{"formula": "strontium silicide (SrSi2)", "sg": "P63/mmc, No. 194", "xc": "r2SCAN", "mass density [g/cm^3]": 3.425, "mean nearest-neighbor separation [Å]": 2.659, "lattice parameter a [Å]": 3.978, "lattice parameter c [Å]": 10.18, "shortest interatomic distance involving Sr [Å]": 3.179, "experimental value": "SrSi2 (phase not stated): density 3.35 g/cm³ (cubic)"}